First-principles data

## splitting of a free RuCl₄ molecule into neutral RuCl₃ and Cl fragments
CCSD(T)//ωB97X-D3(BJ) results
remark: not checked against measurements; a ground state's spin is unsure
energy required to break the bond at T = 0 K: 2.40 eV

## gas-phase dissociative ionization e⁻ + SiH(NMe2)2 → SiH(NMe2) + NMe2⁺ + 2 e⁻
B2GP-PLYP-D3(BJ)//ωB97X-D3(BJ) results
remark: not checked against measurements; a ground state's spin is unsure; the ion is taken intact, though it has a lower isomer
thermodynamic threshold (T = 0 K): 11.04 eV